{"compound": "Hg2AsCl", "space_group": "Pmma, no. 51", "method": "r²SCAN+SOC", "valence-band spin-splitting energy [meV]": 0.00, "linear-in-k valence-band spin-splitting parameter [eV Å]": 0.00, "conduction-band spin splitting [meV]": 0.00, "conduction-band spin-splitting coefficient α [eV Å]": 0.00}
{"compound": "GaC3H7S2", "space_group": "P-1", "method": "r²SCAN+SOC", "valence-band spin-splitting energy [meV]": 0.00, "linear-in-k valence-band spin-splitting parameter [eV Å]": 0.00, "conduction-band spin splitting [meV]": 0.00, "conduction-band spin-splitting coefficient α [eV Å]": 0.00}
{"compound": "C14H15NOS", "space_group": "Pc", "method": "r²SCAN+SOC", "valence-band spin-splitting energy [meV]": 0.00, "conduction-band spin splitting [meV]": 0.00}
{"compound": "C3H9BF3P", "space_group": "P21/m, no. 11", "method": "r²SCAN+SOC", "valence-band spin-splitting energy [meV]": 0.00, "linear-in-k valence-band spin-splitting parameter [eV Å]": 0.00, "conduction-band spin splitting [meV]": 0.00, "conduction-band spin-splitting coefficient α [eV Å]": 0.00}
{"compound": "Tl2TeAt4", "space_group": "I4/mmm, no. 139", "method": "r²SCAN+SOC", "valence-band spin-splitting energy [meV]": 0.00, "linear-in-k valence-band spin-splitting parameter [eV Å]": 0.00, "conduction-band spin splitting [meV]": 0.00, "conduction-band spin-splitting coefficient α [eV Å]": 0.00}
{"compound": "Li3AgZr2S6", "space_group": "C2/m, no. 12", "method": "r²SCAN+SOC", "valence-band spin-splitting energy [meV]": 0.00, "linear-in-k valence-band spin-splitting parameter [eV Å]": 0.00, "conduction-band spin splitting [meV]": 0.00, "conduction-band spin-splitting coefficient α [eV Å]": 0.00}
{"compound": "C11H10N2O5", "space_group": "P-1, no. 2", "method": "r²SCAN+SOC", "valence-band spin-splitting energy [meV]": 0.00, "linear-in-k valence-band spin-splitting parameter [eV Å]": 0.00, "conduction-band spin splitting [meV]": 0.00, "conduction-band spin-splitting coefficient α [eV Å]": 0.00}
{"compound": "NaAgTc2O8", "space_group": "P-3m1, no. 164", "method": "r²SCAN+SOC", "valence-band spin-splitting energy [meV]": 0.00, "linear-in-k valence-band spin-splitting parameter [eV Å]": 0.00, "conduction-band spin splitting [meV]": 0.00, "conduction-band spin-splitting coefficient α [eV Å]": 0.00}